DFT results

At the r2SCAN+DMFT on the frontier bands at 600 K, paramagnetic level, Ga4VO8 (C2/m) shows a gap of the paramagnet by DMFT on the frontier bands of 2.6 eV and a lasting local moment by DMFT on the frontier bands of 1 μB.
According to r2SCAN+DMFT on the frontier bands at 600 K, paramagnetic, AlV3O6 (Ia-3) (bands: r2scan, kelvin: 600) has a gap of the paramagnet by DMFT on the frontier bands of 1.5 eV and a lasting local moment by DMFT on the frontier bands of 2 μB.
According to r2SCAN+DMFT on the frontier bands at 600 K, paramagnetic, Y2VO5 (C2/c) has a gap of the paramagnet by DMFT on the frontier bands of 2.7 eV and a lasting local moment by DMFT on the frontier bands of 1 μB.
At the r2SCAN+DMFT on the frontier bands at 600 K, paramagnetic level, La2Mo2O7 (I41/a) (bands: r2scan, kelvin: 600) shows a gap of the paramagnet by DMFT on the frontier bands of 1.2 eV and a lasting local moment by DMFT on the frontier bands of 2 μB.
At the r2SCAN+DMFT on the frontier bands at 600 K, paramagnetic level, Ti2O3 (C2/c) (bands: r2scan, kelvin: 600) shows a gap of the paramagnet by DMFT on the frontier bands of 0.0 eV and a lasting local moment by DMFT on the frontier bands of 0.40 μB. In experiments on Ti2O3 (corundum, R-3c), the band gap is 0.2 eV (298 K).